r2SCAN gives an O atom (neighbours Zn at 1.87 Å (which has 3 O), In at 2.09 Å (5 O), In at 2.10 Å (5 O)) in low-density non-crystalline InGaZnO₄ (mass density 4.75 g/cm³) (sample 4, generated by quenching, no defect introduced) (remark: not checked against measurements; a learned potential made the glass) an O 1s binding energy shift in the initial-state approximation, relative to the O mean in the pristine film of 0.09 eV.